Calculated properties

When monoclinic intermetallic Mn24Ni5 (space group C2) is calculated with r2SCAN, the mass density is 6.91 g/cm³, the formation energy with respect to competing phases is 149 meV/atom, the cohesion energy is 3.43 eV per atom and the density of states at the Fermi level is 0.62 per eV per atom.
We ran r2SCAN+rVV10 on trigonal Ga2SiTe (space group P-3m1) and found that its mass density is 4.69 g/cm³, its formation energy with respect to competing phases is 134 meV/atom, its cohesion energy is 3.42 eV per atom and its density of states at the Fermi level is 0.11 per eV per atom.
We ran r2SCAN on orthorhombic gold silicide AuSi (space group Imma) and found that its mass density is 6.94 g/cm³, its formation energy with respect to competing phases is 333 meV/atom, its cohesion energy is 3.72 eV per atom and its density of states at the Fermi level is 0.32 per eV per atom.
We ran r2SCAN+rVV10 on tetragonal scandium gallium telluride Sc5GaTe4 (space group I4/m) and found that its mass density is 5.46 g/cm³, its formation energy with respect to competing phases is 34 meV/atom, its cohesion energy is 4.62 eV per atom and its density of states at the Fermi level is 0.44 per eV per atom.
We ran r2SCAN on monoclinic ZnCu2SiTe2Se2 (space group C2) and found that its mass density is 5.52 g/cm³ and its formation energy with respect to competing phases is 43 meV/atom.
We ran r2SCAN on monoclinic holmium platinum germanide Ho2Pt9Ge3 (space group C2/c) and found that its mass density is 16.39 g/cm³, its formation energy with respect to competing phases is 22 meV/atom and its density of states at the Fermi level is 0.32 per eV per atom.
When LuCu5 (space group F-43m) is calculated with r2SCAN, the mass density is 9.94 g/cm³, the formation energy with respect to competing phases is 0 meV/atom, the cohesion energy is 4.14 eV per atom and the density of states at the Fermi level is 0.55 per eV per atom.
When triclinic barium zinc iridium oxide Ba5ZnIr4O18 (space group P1) is calculated with r2SCAN, the mass density is 6.96 g/cm³ and the cohesion energy is 4.98 eV per atom.
We ran r2SCAN+rVV10 on cubic magnesium zinc manganese telluride Mg24Zn7MnTe32 (space group P-43m) and found that its mass density is 4.18 g/cm³, its formation energy with respect to competing phases is 15 meV/atom and its cohesion energy is 3.06 eV per atom.
When β-FeSe (space group P4/nmm) is calculated with r2SCAN+rVV10, the mass density is 5.33 g/cm³, the formation energy with respect to competing phases is -26 meV/atom and the cohesion energy is 4.20 eV per atom. In experiments on it, the density is 6.7 g/cm³ (300 K) and the cohesive energy is 707 kJ/mol, or 3.66 eV per atom (heats of formation).
We ran r2SCAN on orthorhombic sodium strontium oxide NaSr2O (space group Cmme) and found that its mass density is 2.33 g/cm³, its formation energy with respect to competing phases is 52 meV/atom, its cohesion energy is 3.32 eV per atom and its density of states at the Fermi level is 0.45 per eV per atom.
When monoclinic zirconium niobium telluride ZrNb2Te6 (space group C2/m) is calculated with rev-vdW-DF2, the mass density is 7.04 g/cm³, the formation energy with respect to competing phases is 39 meV/atom and the density of states at the Fermi level is 0.71 per eV per atom.
When triclinic tantalum niobium thallium carbide Ta7Nb8TlC16 (space group P-1) is calculated with r2SCAN, the mass density is 10.94 g/cm³, the formation energy with respect to competing phases is 218 meV/atom, the cohesion energy is 7.64 eV per atom and the density of states at the Fermi level is 0.30 per eV per atom.
When rhombohedral In2C3N6 (space group R-3c) is calculated with r2SCAN+rVV10, the mass density is 3.80 g/cm³, the formation energy with respect to competing phases is 1 meV/atom and the cohesion energy is 5.27 eV per atom.
We ran r2SCAN on tetragonal gold indium silicide Au5InSi (space group P4/mmm) and found that its mass density is 14.75 g/cm³, its formation energy with respect to competing phases is 27 meV/atom, its cohesion energy is 3.52 eV per atom and its density of states at the Fermi level is 0.29 per eV per atom.
We ran r2SCAN+rVV10 on orthorhombic SnBiO2Cl (space group Cmcm) and found that its mass density is 7.28 g/cm³ and its cohesion energy is 4.05 eV per atom.
We ran r2SCAN on hexagonal intermetallic PrPd3Zn2 (space group P6/mmm) and found that its mass density is 9.20 g/cm³, its formation energy with respect to competing phases is 4 meV/atom and its density of states at the Fermi level is 0.43 per eV per atom.
We ran r2SCAN on ZnAlPS (space group R3m) and found that its mass density is 3.20 g/cm³, its formation energy with respect to competing phases is 23 meV/atom and its cohesion energy is 3.70 eV per atom.
We ran r2SCAN+rVV10 on rhombohedral indium monosulfide (InS) (space group R-3m) and found that its mass density is 4.61 g/cm³, its formation energy with respect to competing phases is 18 meV/atom and its cohesion energy is 3.55 eV per atom. Experiment gives InS (Pnnm) a density of 5.18 g/cm³.
When cubic intermetallic SrNi4Bi12 (space group Im-3) is calculated with r2SCAN+rVV10, the mass density is 10.50 g/cm³, the cohesion energy is 3.16 eV per atom and the density of states at the Fermi level is 0.52 per eV per atom.
When zinc-blende mercury selenide (space group F-43m) is calculated with HSEsol, the mass density is 8.19 g/cm³ and the formation energy with respect to competing phases is -196 meV/atom. As measured, it has a density of 8.26 g/cm³ (cubic).
When CaLa8Sc7O24 (space group P-1) is calculated with PBEsol, the mass density is 5.77 g/cm³, the formation energy with respect to competing phases is 38 meV/atom and the density of states at the Fermi level is 0.45 per eV per atom.
We ran r2SCAN on rhombohedral Li5BrCl4 (space group R-3m) and found that its mass density is 2.44 g/cm³, its formation energy with respect to competing phases is 9 meV/atom and its cohesion energy is 3.44 eV per atom.
When hexagonal Ti4SiC3 (space group P63/mmc) (nonmagnetic calculation) is calculated with r2SCAN, the mass density is 4.59 g/cm³, the cohesion energy is 6.72 eV per atom and the density of states at the Fermi level is 0.355 per eV per atom. When Ti4SiC3 (P63/mmc) is measured, the density is 4.59 g/cm³ (theoretical density from lattice parameters).
When cubic intermetallic PdAuIn2 (space group Fm-3m) is calculated with r2SCAN, the mass density is 11.84 g/cm³, the formation energy with respect to competing phases is 106 meV/atom, the cohesion energy is 3.39 eV per atom and the density of states at the Fermi level is 0.23 per eV per atom.
We ran r2SCAN on orthorhombic intermetallic La3Ag4In4 (space group Immm) and found that its mass density is 7.72 g/cm³, its formation energy with respect to competing phases is 66 meV/atom, its cohesion energy is 3.42 eV per atom and its density of states at the Fermi level is 1.10 per eV per atom.
We ran r2SCAN+rVV10 on Cd2GaBi5 (space group Cm) and found that its mass density is 9.48 g/cm³, its formation energy with respect to competing phases is 108 meV/atom, its cohesion energy is 2.20 eV per atom and its density of states at the Fermi level is 0.32 per eV per atom.
We ran r2SCAN on pyrochlore lutetium titanate (space group Fd-3m) and found that its mass density is 7.41 g/cm³, its formation energy with respect to competing phases is 19 meV/atom and its cohesion energy is 7.04 eV per atom. When Lu2Ti2O7 (Fd-3m) is measured, the density is 7.29 g/cm³.
We ran r2SCAN on tetragonal copper indium gallium sulfide Cu2InGaS4 (space group I-42m) and found that its mass density is 4.61 g/cm³, its formation energy with respect to competing phases is 3 meV/atom and its cohesion energy is 3.77 eV per atom.
We ran r2SCAN+rVV10 on monoclinic thorium osmium germanide Th2OsGe (space group P21/m) and found that its mass density is 12.28 g/cm³, its formation energy with respect to competing phases is 9 meV/atom, its cohesion energy is 6.93 eV per atom and its density of states at the Fermi level is 0.61 per eV per atom.
We ran r2SCAN on La3CrSi6O18 (space group P312) and found that its mass density is 4.00 g/cm³, its formation energy with respect to competing phases is 94 meV/atom and its cohesion energy is 6.52 eV per atom.
When rhombohedral indium tin oxide In15SnO24 (space group R-3) is calculated with r2SCAN, the mass density is 7.01 g/cm³, the formation energy with respect to competing phases is 3 meV/atom, the cohesion energy is 4.52 eV per atom and the density of states at the Fermi level is 0.03 per eV per atom.